When rhombohedral BaGe$_2$Ir (space group R$\bar{3}$m, rhombohedral) is calculated with PBEsol, the elastic Debye temperature is 233.3 K.
We ran HISS on orthorhombic MgPd$_5$ (space group Cmmm, orthorhombic) and found that its elastic Debye temperature is 278.7 K.
We ran MACE-MPA-0 (machine-learned potential) on orthorhombic As$_3$Ga$_3$In$_2$N$_2$ (space group Imm2, orthorhombic) (remark: doubtful: it relaxed to a cell whose proportions differ from the given one's by over 8%) and found that its elastic Debye temperature is 258.9 K.
When tetragonal CaCsH$_4$Rb (space group I4mm, tetragonal) is calculated with PBEsol+D3(BJ), the elastic Debye temperature is 246.4 K.
When Zr6InGa2N3 (space group C2/m) is calculated with PBEsol, the elastic Debye temperature is 427.7 K.
We ran PET-MAD-S 1.6 (machine-learned potential) on monoclinic BF$_5$LiNa (space group C2/c, monoclinic) and found that its elastic Debye temperature is 420.2 K.
We ran PBEsol on NaBeAs (space group P4/nmm) and found that its elastic Debye temperature is 388.9 K.
When orthorhombic Br$_4$Cs$_3$Rb (space group Cmmm, orthorhombic) is calculated with PBEsol, the elastic Debye temperature is 118.0 K.
We ran PBEsol on cubic AuCaLaPd (space group F$\bar{4}$3m, cubic) and found that its elastic Debye temperature is 194.9 K.
When cubic Ba$_2$Sb (space group Fm$\bar{3}$m, cubic) is calculated with PBEsol, the elastic Debye temperature is 125.5 K.
When RbZn2BO3Cl2 (space group R32) is calculated with PBEsol, the elastic Debye temperature is 261.9 K.
We ran PET-OMat-S (machine-learned potential) on orthorhombic Ga$_2$InSb$_3$ (space group Imm2, orthorhombic) and found that its elastic Debye temperature is 217.6 K.
We ran PBEsol on InAlBSb3 (space group Pmn21) and found that its elastic Debye temperature is 270.2 K.
When rhombohedral MoNaO$_2$ (space group R$\bar{3}$m, rhombohedral) is calculated with PBEsol, the elastic Debye temperature is 597.9 K.
We ran PBEsol on orthorhombic InNbPb (space group Cmcm, orthorhombic) and found that its elastic Debye temperature is 262.3 K.
When tetragonal AuMgZn$_2$ (space group I$\bar{4}$m2, tetragonal) is calculated with r2SCAN, the elastic Debye temperature is 226.4 K.
We ran HSE06 on monoclinic Co$_2$RuTa$_2$V (space group C2/m, monoclinic) and found that its elastic Debye temperature is 407.0 K.
When Fe2Co4NiPtB4 (space group Amm2) is calculated with PET-OMat-S (machine-learned potential), the elastic Debye temperature is 473.0 K.
When hexagonal C$_2$SiZr (space group P6$_3$mc, hexagonal) is calculated with PBEsol, the elastic Debye temperature is 445.9 K.
When β-H$_3$RbSi is calculated with N12, the elastic Debye temperature is 214.7 K.
We ran r2SCAN on ScInN2 (space group Pmmm) and found that its elastic Debye temperature is 633.3 K.
When tetragonal Cs$_2$GeTe$_4$Zn (space group I$\bar{4}$2m, tetragonal) is calculated with PBEsol, the elastic Debye temperature is 128.1 K.
We ran PBEsol on Pt2CuSi (space group P4/mmm) and found that its elastic Debye temperature is 242.8 K.
When orthorhombic O$_4$WY (space group Cmmm, orthorhombic) is calculated with PBEsol, the elastic Debye temperature is 447.7 K.